DFT results

Crystal, Case, Functional, Remark, Result
free-standing (112) slab of tetragonal (P42/nmc) HfO2 with 8 cation layers, "Miller indices referred to a 3.6 × 3.6 × 5.2 Å cell, 1 H2O adsorbed per 36 Å² surface cell on each side", PBEsol on r2SCAN+rVV10 geometries, the same calculation in r2SCAN+rVV10 missed its lab check; the bare film is only metastable; it may have no barrier to the lower form; only metastable, "average adsorption energy E_ads per H2O molecule, referenced to the clean slab (negative if favourable) -2.479 eV"
addition reaction Nb((CH3)3CN)(N(CH3)2)3(g) + Si2H6(g) → Nb(SiH3NC(CH3)3)(N(CH3)2)3(SiH3)(g), -, ωB97M-V//ωB97X-D3(BJ), -, Eckart tunneling correction factor for the highest transition state at 100 °C 1; Eckart tunneling correction factor for the highest transition state at 200 °C 1; Eckart tunneling correction factor for the highest transition state at 300 °C 1; Eckart tunneling correction factor for the highest transition state at 400 °C 1
F migration along the coincidence-lattice interface of Rh(111) with Si-terminated 3C-SiC(111), "near-coincidence 4:3 cell, rotated through 30°, SiC layer under 0.7% and 0.7% in-plane strain", PBEsol, the same calculation in r2SCAN missed its lab check; an idealized interface, activation energy for migration of the F–vacancy pair on Rh sites along [-101] 2.36 eV; activation energy for migration of the F–vacancy pair on Rh sites along [1-21] 2.36 eV; barrier to interstitial diffusion of F along [-101] 0.70 eV; barrier to interstitial diffusion of F along [1-21] 0.70 eV
bare rutile TiO2(110), "reaction NH3 → NH2* + H* (dissociative adsorption), 1.15 nm² cell", transition-state theory on HSE06-D3(BJ)//r2SCAN+rVV10, r2SCAN+rVV10 missed its lab check on barriers; sensitive to the slab's thickness, "lg(k/s⁻¹), adsorbed state → TS, at 100 °C 3.5; lg(k/s⁻¹), adsorbed state → TS, at 200 °C 5.3; lg(k/s⁻¹), adsorbed state → TS, at 300 °C 6.5; lg(k/s⁻¹), adsorbed state → TS, at 400 °C 7.4"
initially unpassivated ruthenium (10-10) surface with fluorine adsorbed to an areal density of 17.4 atoms/nm², "reaction 1/2 F2(g) → F(surface), 0.92 nm² slab cell", r2SCAN+rVV10, "this method missed its lab check; a rebuilt layer, which a real surface needn't reach; its electronic state is in doubt; r2SCAN+rVV10's magnetism here may be an artefact", "mean reaction energy between zero coverage and this coverage -3.01 eV; avg. reaction energy, initial coverage 13.1 nm⁻², final coverage as stated -2.27 eV"
"bare, unpassivated (10-10) AlN", "C atom (in C3H7O; bonded to 3 H and C; C-C 1.52 Å) of reacted iPrOH (split into C3H7O (on Al) and H (on N)), adsorbate coverage of 1.08 per nm²", HSE06 ΔSCF on r2SCAN+rVV10 geometries, not checked against measurements; other products may be lower, "C 1s BE shift relative to C bonded to 3 H and C in isolated gas-phase IPA, 2-atom average -1.17 eV"
diffusion of tin along the Σ3 (112)[1-10] symmetrical tilt grain boundary in body-centered cubic molybdenum, -, RPBE, the same calculation in r2SCAN missed its lab check, segregation energy referenced to the solute's lowest-energy site in bulk Mo (negative values favor segregation) -0.25 eV
non-crystalline Ga-Zn oxide of metal composition Ga:Zn = 5:1, "O atom (neighbours Ga at 1.87 Å (which has 4 O), Ga at 1.87 Å (4 O), Zn at 1.97 Å (4 O); 2.53 Å from the defect) at an O vacancy (charge 0; the missing O was bonded to 2 Ga and 1 Zn; nearest metals Ga at 1.4 Å, Ga at 1.6 Å, Zn at 2.3 Å, Ga at 2.8 Å and Ga at 3.2 Å), smeared by 1 eV, energy axis anchored to the peak position measured for ZnO", LAK with a full core hole on r2SCAN geometries, not checked against measurements; a learned potential made the glass, "absolute height of the 1st of 2 peaks in the oxygen K-edge absorption spectrum 1.32 Mb; σ_peak (O K-edge, 2nd of 2 peaks) 0.35 Mb"